compound  symmetry  functional  remark  energy relative to the composition-weighted average of PbS and PbSe in their Fm$\bar{3}$m forms [meV per atom]
cubic ordered PbSe$_{0.75}$S$_{0.25}$  Pm$\bar{3}$m, no. 221  LDA  -  9.366
Pb2SeS  P4/mmm  PBEsol  doubtful: the cell and its end members may not have kept one structure  12.94
cubic ordered PbSe$_{0.25}$S$_{0.75}$  Pm$\bar{3}$m, no. 221  PBE0  doubtful: it includes the strain energy of another functional's geometry  9.754